- LaScBi2O6 (R3), P substituting for O (site 2 of 2), 1 in 24: OFR2 (remark: doubtful: it includes the strain energy of another functional's geometry) substitution energy 5.2 eV
- tetragonal Hf3Ge2 (P4/mbm), manganese incorporated on the hafnium sublattice (Mn_Hf) (6-fold site), substituted fraction x = 1/18: r2SCAN meta-GGA substitution energy 1.7 eV
- L12 TaCo3 (Pm-3m), Ga substituting for Ta, 1 in 8: MACE-MPA-0 (machine-learned potential) substitution energy 0.9 eV
- monoclinic LuO2 (C2/m), calcium incorporated on the lutetium sublattice (Ca_Lu), substituted fraction x = 1/8: r2SCAN+rVV10 substitution energy 3.8 eV